At the rev-vdW-DF2 level, an ordered monolayer of the sulfonic acid C18H38O3S (R-SO3H → RSO3* + H*, R = octadecyl, H* on a surface anion) on adsorbate-free anatase TiO2(101) (remark: not checked against measurements; a small difference, which magnifies errors) shows a differential reaction energy per molecule from 2.58 to 3.45 molecules/nm² (negative = favorable) of -2.9 eV and a differential reaction energy per molecule from 3.45 to 5.17 molecules/nm² (negative = favorable) of -2.4 eV.